Calculated properties

CaFeMnP2 [I-4m2]
functional: HSE06 hybrid DFT
bulk modulus: 91 GPa

CuHfZr [P4/mmm]
functional: DFT (PBEsol)
bulk modulus: 125 GPa

Ag4Ge2STe5 [Cm]
functional: DFT (PBEsol)
bulk modulus: 49 GPa

stannite Cu2GeMnSe4
functional: DFT (PBEsol)
bulk modulus: 67 GPa